First-principles data

crystal	space group	case	functional	remark	result
ordered Mg0.5Zn0.5Se	P-4m2, No. 115	C_Mg, ordered phase of the alloy	G0W0 from r2SCAN + r2SCAN+rVV10 relaxation energies	the host's gap may be too narrow; not converged with the cell's size; not checked against measurements	(+2/+1) thermodynamic transition level above the valence band edge 1.51 eV; (+1/0) thermodynamic transition level above the valence band edge 1.62 eV; (0/−1) thermodynamic transition level above the valence band edge 2.15 eV
aqueous Si-Si bond oxidation reaction Si(SiH3)(OH)2-SiH3 + Br2 (cluster model of silicon)	-	3 additional explicit water molecules, 1 M etchant, single-step oxidation	ωB97M-V/C-PCM//B3LYP-D4	this method missed its lab check; the change with temperature is unreliable	base-10 logarithm of the per-bond Eyring rate in s⁻¹ at 80 °C and an etchant concentration of 1 mol L⁻¹ 0.8
ZnO (zinc oxide)	-	Pb_Zn, neutral charge state, defect density 1×10²⁰ cm⁻³	HSE06 (partly with r2SCAN force constants) + T-matrix and Boltzmann transport	the same calculation in r2SCAN missed its lab check	mean phonon-defect scattering rate τ⁻¹ at a frequency of 1.5 THz 310 ns⁻¹; mean phonon-defect scattering rate τ⁻¹ at a frequency of 2 THz 56 ns⁻¹; mean phonon-defect scattering rate τ⁻¹ at a frequency of 3 THz 44 ns⁻¹; mean phonon-defect scattering rate τ⁻¹ at a frequency of 4 THz 51 ns⁻¹
SiH3N(CH3)2(ads) → SiH2N(CH3)2(ads) + H(ads) on Si-terminated CoSi2(111), CO-precovered at 3.6 nm⁻²	-	surface cell area 1.12 nm²	rev-vdW-DF2	this method missed its lab check on clean surfaces' barriers; the clean surface was searched harder than the layer; the clean surface's value is doubtful	ΔEa,app (covered − clean), with gas-phase reference states 0.19 eV
IrAl(110)/wz-ZnO(0001)/IrAl(110) stack in short circuit	-	tFE = 8 cation layers, IrAl (CsCl type) strained to match the FE, single domain, abrupt metal/FE interfaces	r2SCAN+rVV10	not checked against measurements	mean bulk cation–anion polar displacement along the out-of-plane direction 0.63 Å
gaseous VCl3(OSiMe3)	-	name: trichloro(trimethylsiloxo)vanadium	G0W0@ωB97X-D3(BJ)//ωB97X-D3(BJ)	not checked against measurements	binding energy of occupied level 13, counted from the highest, with levels of like energy grouped 14.0 eV; binding energy of occupied level 14, counted from the highest, with levels of like energy grouped 14.0 eV; binding energy of occupied level 15, counted from the highest, with levels of like energy grouped 14.6 eV; binding energy of occupied level 16, counted from the highest, with levels of like energy grouped 14.9 eV; binding energy of occupied level 17, counted from the highest, with levels of like energy grouped 15.0 eV; binding energy of occupied level 18, counted from the highest, with levels of like energy grouped 15.1 eV
amorphous In-Ga-O with In:Ga = 1:2	-	O atom (neighbours Ga at 1.82 Å (which has 5 O), Ga at 1.90 Å (5 O), In at 2.14 Å (4 O); 3.18 Å from the defect) at an O vacancy holding one H (charge 0; as H on metal; the missing O was bonded to 1 In and 3 Ga; nearest metals Ga at 1.4 Å, Ga at 2.2 Å, In at 2.3 Å, Ga at 2.7 Å and Ga at 3.3 Å)	r2SCAN	a learned potential made the glass; it may ionize in a larger cell; this form is never the stable one in HSE06	s contribution to the local spin moment in the PAW sphere 0.010 electrons; p component of the local spin magnetization in the PAW sphere 0.053 electrons
AlN (aluminum nitride)	-	H_i–Be_Al, charge 0, C3v symmetry, local vibrational mode: the only one, mainly a stretch of N-H	r2SCAN	-	mode frequency (harmonic) 3536 1/cm; harmonic vibrational frequency of the deuterated defect (H → D) 2572 1/cm; harmonic LVM frequency for ¹⁵N instead of ¹⁴N at one nitrogen located 1.01 Å from the defect hydrogen 3529 1/cm
amorphous In-Zn-O with In:Zn = 1:1	-	O atom (neighbours Zn at 1.87 Å (which has 4 O), Zn at 1.95 Å (4 O), In at 2.03 Å (5 O)), quenched structure 5, no defects, broadening of 1 eV, energy axis shifted so the ZnO peak matches experiment	r2SCAN with a full core hole	not checked against measurements; a learned potential made the glass	absolute height of the 1st of 4 peaks in the oxygen K-edge absorption spectrum 0.84 Mb; σ_abs at O K-edge peak 2 of 4 0.66 Mb; O K-edge absorption cross section at the 3rd of 4 peaks 0.58 Mb; absolute height of the 4th of 4 oxygen K-edge XAS peaks 0.43 Mb
shorted capacitor of wurtzite Al0.67Sc0.33N (0001) on Pt(111) and under W-ended WN(0001)	-	8 cation planes thick, ordered alloy with zigzag chains of the rarer cation, fcc Pt and NiAs-type WN strained to fit the film, abrupt single-domain model, at the bottom electrode	PBEsol on r2SCAN+rVV10 geometries	the same calculation in r2SCAN+rVV10 missed its lab check; includes any change in the interface's bonding	electron barrier change ΔΦn upon polarization switching (away from the electrode minus toward it) -0.41 eV
intermetallic NiAl	Pm-3m, No. 221	Os diffusing by the vacancy mechanism, substitutional on the Ni site, paired with V_Ni	RPBE on r2SCAN geometries	not checked against measurements; activation energies built on it missed their lab check	migration barrier in all three dimensions 3.52 eV; highest saddle-point energy for solute jumps, relative to the most stable solute–vacancy pair 3.52 eV
YF3(010)	-	ligand transfer F* + AlCl(CH3)2 → Cl* + AlF(CH3)2, which hands Cl to a top Y atom (originally bonded to 8 F), 1.66 nm² cell	HSE06-D3(BJ)//r2SCAN+rVV10	not checked against measurements	adsorption energy of the unreacted molecule (negative = exothermic) -1.58 eV; net reaction energy including product desorption, relative to the separated reactants -0.14 eV; ΔE from separated reactants to adsorbed products, prior to desorption -2.03 eV; desorption energy of the product molecule 1.88 eV
aqueous conversion of [Cu(C4H4O5)(H2O)3]⁻ (roughly seesaw, singlet, ligand bound by 1 carboxyl O, protonated at alcohol O) to [Cu(C4H4O5)(H2O)2]⁻ (T-shaped, singlet, ligand bound by 1 carboxyl O, protonated at alcohol O)	-	balanced by liquid water; ligand, in any protonation state: L-malate	LC-ωPBE-D3(BJ)/SMD//B3LYP-D4 with no outer waters	not checked against measurements	change in standard Gibbs free energy at 25 °C 2.5 kJ/mol
Pt_6 on a bare (110)-oriented rutile TiO2 substrate	-	most stable cluster geometry obtained, surface reaction not included	HSE06+D3(BJ)//r2SCAN+rVV10	the same calculation in r2SCAN+rVV10 missed its lab check; depends on the slab's thickness	binding energy per atom relative to isolated adatoms (positive = bound) 1.65 eV; cluster binding energy per atom with respect to atoms in vacuum (> 0 if bound) 3.93 eV; E_frag (4 + 2 atoms, fragments adsorbed) 2.58 eV
bare Co(0001)	-	surface Co atom (bonded to 9 Co, and to I of the adsorbate; level with the adsorbate-free surface's top heavy atom; one of 7 alike) beside intact adsorbed HfI4, coverage 1.19 per nm²	RPBE ΔSCF on r2SCAN+rVV10 geometries	its lab check passed, but had no case like this; about the mean of a spin-split line	Co 2p3/2 BE shift from the substrate signal -0.22 eV
HF-induced splitting of TaO(OH)2-OTaO(OH)2 (Ta2O5 model cluster) at its Ta–O bond under aqueous conditions	-	4 additional explicit H₂O, etchant at 1 mol L⁻¹, path starting with binding of the new group at the metal center	ωB97M-V/SMD//B3LYP-D4	this method missed its lab check; the vibrations don't confirm a saddle; includes the metal's uptake of water; the metal may hold too few waters; forms with a further bridge, which can be much lower, were left out	G(TS3, Ta-O breaking) − ΣG(isolated reactants) at 25 °C -71.5 kJ/mol
amorphous In-Ga-Zn oxide (In:Ga:Zn = 5:1:3)	-	O atom (bonded to 3 In; to 3 In and 1 Ga without the defect; 3.56 Å from the defect) at interstitial H (charge -1; as a hydroxyl; nearest metals In at 2.3 Å, Zn at 2.5 Å, In at 2.5 Å, In at 2.7 Å and Zn at 3.0 Å)	LAK on r2SCAN geometries	such values missed their lab check; a learned potential made the glass; metals trap two of the electrons, and in HSE06 such forms are almost never as stable as charge +1; includes a lasting rearrangement of the glass	¹⁷O quadrupole coupling constant (C_Q) 4.00 MHz
a regular O atom near the interface of SiO2 on 4H-SiC(1-100)	-	1.2 Å into the amorphous SiO2 from interface 2, total charge +1, reaction: H in a bond of the channel → H on the interface's O	HSE06	one path at one site in one model; the bonds that change differ from those named; not checked against measurements	activation energy of the forward reaction 0.84 eV; activation energy for the reverse reaction, Ea,r 1.99 eV; EFS − EIS -1.15 eV
sapphire (Al2O3)	-	Mg_Al–Cl_O, charge +1, spin 1/2, about C1 symmetry, nucleus: Al with 5 O at 1.77 to 2.02 Å and 1 Cl at 2.26 Å, 2.02 Å from the atom with the most spin	PBEsol on HSE06 geometries	this charge is never the stable one; the sign means little, as η is near 1	²⁷Al nuclear quadrupole coupling constant (NQCC) -5.35 MHz
Co(acac)3 adsorbed on Co/Si-terminated CoSi(100) precovered with 1.3 acac per nm²	-	1.56 nm² cell, acac: acetylacetonate	rev-vdW-DF2	-	maximum C–C bond distance in the adsorbate 1.51 Å; r_max(Co–O), adsorbate-internal bonds 1.89 Å; C-O bond length of the adsorbed species 1.28 Å
amorphous Ga-Zn-O with Ga:Zn = 1:1	-	Ga atom (bonded to 4 O; 3.31 Å from the defect) at an O vacancy (charge +2; the missing O was bonded to 2 Ga and 1 Zn; nearest metals Zn at 1.5 Å, Ga at 2.1 Å, Ga at 2.9 Å, Zn at 3.1 Å and Ga at 3.3 Å)	r2SCAN	such values missed their lab check; a learned potential made the glass; includes a lasting rearrangement of the glass; the sign means little, as η is near 1	⁷¹Ga quadrupole coupling C_Q (eQV_zz/h) 12.2 MHz; asymmetry ηQ of the quadrupole coupling tensor 0.91
Mg-for-Ga substitution at a Ga dangling bond with three N back-bonds near the interface of Si3N4 on polar GaN surfaces	-	distance from interface 1 0.6 Å, within GaN, (0001) Ga-face in contact with Si3N4	TASK	one site in one model; a metastable level in HSE06; the same calculation in HSE06 missed its lab check	0/-1 trap level above the GaN valence band edge 3.10 eV
CdI2-type HfS2	-	Cl_i, atoms exchanged with reservoirs of the pure elements	HSE06	a lower state may be missing; the guest may have taken a host atom's site; not checked against measurements	defect formation energy ΔHD,q (q = +1, EF = EV) 0.07 eV
non-crystalline In–Ga–Zn oxide with [In]:[Ga]:[Zn] = 3:1:2	-	Zn atom (bonded to 4 O; 2.75 Å from the defect) at interstitial H (charge -1; as a hydroxyl; nearest metals Ga at 2.6 Å, In at 2.7 Å, In at 2.7 Å, Zn at 2.8 Å and Zn at 2.8 Å)	LAK on r2SCAN geometries	such values missed their lab check; a learned potential made the glass; metals trap two of the electrons, and in HSE06 such forms are almost never as stable as charge +1; includes a lasting rearrangement of the glass	⁶⁷Zn NQCC (C_Q) 27.9 MHz
GaP (F-43m) with Te on 6.25% of the P sites (1.5×10²¹ cm⁻³)	-	periodic array of neutral dopants, at the undoped r2SCAN lattice, no spin-orbit coupling	HSE06 on r2SCAN geometries	not checked against measurements	energy of the L valley above the CBM (undoped) 0.238 eV; doping-induced change in the conduction valley offset EL − Ec 0.149 eV; CBM-referenced Gamma-valley energy of the dopant-free host 0.505 eV; change from undoped to doped in the band-edge-referenced energy of the conduction valley at k = 0 0.245 eV
clean iridium (111) surface	-	ordered monolayer of the alcohol C4H10O (R-OH → RO* + ½ H2, R = butyl), 1-molecule cell, 5.24 molecules/nm²	optB88-vdW on rev-vdW-DF2 geometries	not checked against measurements; a thicker slab probably binds a little more strongly	reaction energy per molecule relative to the uncoated surface and gas-phase molecules (negative = favorable) -0.45 eV
clean monoclinic HfO2(-111) substrate after SF4 adsorption	-	intact molecule, surface coverage 0.76 nm^-2	r2SCAN+rVV10	at best metastable, as a reacted form is lower in r2SCAN+rVV10	Bader charge on the adsorbate (net, positive for electron loss) -0.09 e; vacuum level shift upon adsorption -0.18 eV
C	Fd-3m	Ti on C's site, charge +1, spin 1/2, about C1 symmetry, nucleus: C with 4 C at 1.52 to 1.55 Å, 3.86 Å from the atom with the most spin, the higher in isotropic coupling's size of 2 such	HSE06	-	A(¹³C) principal value (smallest in magnitude) 11.7 MHz; middle principal component of the carbon-13 HFC tensor (ordered by magnitude) 11.8 MHz; ¹³C hyperfine principal value Azz (largest in magnitude) 26.1 MHz; core-polarization correction to the ¹³C Fermi-contact hyperfine coupling -4.75 MHz
non-crystalline In–Ga–Zn oxide with [In]:[Ga]:[Zn] = 3:2:1	-	O atom (bonded to 1 In, 1 Ga and 2 Zn; 3.51 Å from the defect) at interstitial H (charge -1; as a hydroxyl; nearest metals Zn at 2.4 Å, Zn at 2.6 Å, Ga at 2.7 Å, In at 2.7 Å and In at 3.0 Å)	LAK on r2SCAN geometries	such values missed their lab check; a learned potential made the glass; metals trap two of the electrons, and in HSE06 such forms are almost never as stable as charge +1; includes a lasting rearrangement of the glass	¹⁷O quadrupole coupling constant (C_Q) -3.53 MHz
HfSi2	Cmcm	free-standing 1.54 nm diameter [001] nanowire, 42 atoms per repeat, as Hf14Si28	RPBE on rescaled r2SCAN geometries	this method missed its lab check on elements' work functions; partly reconstructed from the ideal cut	work function Φ 4.01 eV
zinc-blende GaP	F-43m	Zn on Ga's site next to a vacancy of P, charge +1, spin 1/2, about C3v symmetry	DD-PBE0 on HSE06 geometries	this charge is never the stable one	N↑ − N↓ summed over all Ga atoms 0.71 electrons; N↑ − N↓ summed over all P atoms 0.24 electrons; N↑ − N↓ summed over all Zn atoms 0.05 electrons
P21/c HfO2 with 12.5% of the cations replaced by Gd, charge-balanced by O vacancies at 3.12% site concentration	-	epitaxially strained to the (001) plane of the polar phase at -2% biaxial strain, in its own lowest-energy orientation, single Hf28Gd4O62 SQS	r2SCAN	not checked against measurements	ΔE relative to the polar Pca2_1 film -17.0 meV per formula unit